First-principles data

MoSiGe [P3212], -0.75% biaxial strain in the (11-20) plane; r2SCAN meta-GGA; energy relative to the unstrained structure 2.468 meV atom⁻¹; average in-plane stress (tensile positive) -3.610 GPa
Fe3Pd4Si [I4/mmm]; AM05 (remark: not the ground state; doubtful: it includes the strain energy of another functional's geometry); ΔE_f -0.14 eV/atom
BaLa5S8 [I-4]; DFT (PBEsol); elastic modulus C33 143.4 GPa; elastic modulus C44 36.44 GPa; Hill-averaged Poisson ratio 0.285; longitudinal sound velocity v_l (polycrystalline) 4.849 km/s; polycrystalline transverse sound velocity 2.659 km/s; θ_D from the mean sound velocity 307.9 K
Ca2HgO3 [P-3m1]; DFT-LDA; conduction-band effective mass 0.35 mₑ
B8N2AsP3Sb2 [C2]; r2SCAN meta-GGA; crystallographic density D_x 4.777 g/cm^3; average nearest-neighbor distance 1.794 Å; lattice parameter a 6.448 Å; b-axis lattice constant 8.789 Å; length of lattice vector c 6.451 Å; conventional unit cell angle β 90.01 °
Pb3Mg3SSe5 [P3m1]; DFT (PBEsol); ΔE_f -0.88 eV/atom
CaCe2O4 [Fd-3m]; DFT (PBEsol); Hill-averaged shear modulus G_H 32.55 GPa; modulus of elasticity (Hill average) 87.90 GPa; elastic modulus C11 133.1 GPa; elastic modulus C12 80.18 GPa; elastic modulus C44 37.37 GPa; maximum atom-resolved spin moment 0.893 μ_B
InMnRh2 [P4/mmm]; DFT (PBEsol); magnetic moment per atom 1.07 Bohr magnetons per atom